First-principles data

| Compound | Case | Functional | Remark | Result |
|---|---|---|---|---|
| gaseous FeCl2(CO)2 | name: dicarbonyldichloroiron | binary-encounter-Bethe (BEB) theory on G0W0 levels//ωB97X-D3(BJ) | not checked against measurements | peak total electron-impact ionization cross section 15.8 Å²; electron energy at the peak of the ionization cross section 84 eV |
| AlF3 | primary knock-on aluminum atom, 176-atom α-AlF3 supercell at 0 K, 6-fold F-coordinated recoil atom, v ∥ [1 -0.14 -0.86 -0.18], 22° to the nearest bond, b = 0.5 Å for the F atom 4.1 Å ahead, one trajectory, T_recoil = 56.3 eV | PBEsol on r²SCAN geometries | not checked against measurements | potential energy over the perfect crystal's (at the trajectory's highest frame) 34.69 eV |
| the reaction RhCl(PF3)2* + BH2* → Rh(PF3)2* + BH2Cl* on Rh(100) | - | harmonic transition-state theory on RPBE//rev-vdW-DF2 | a bond is so stretched that an adsorbate may be little more than its pieces; only an estimate, as no saddle converged; further bonds break past the saddle | log10 of the forward rate constant in s⁻¹ (200 °C, per site at unit coverages) -0.1; log10 of the forward rate constant in s⁻¹ (300 °C, per site at unit coverages) 2.1; log10 of the forward rate constant in s⁻¹ (400 °C, per site at unit coverages) 3.7 |
| an antiparallel bilayer of GaSe-type AlS on PtS2 in AbC BaaB stacking | sites lettered from the bottom, anions in capitals, strained to a common lattice | HSE06-D3(BJ) on r²SCAN+rVV10 geometries | not checked against measurements | electrostatic potential step (vacuum above minus below) 91.0 mV |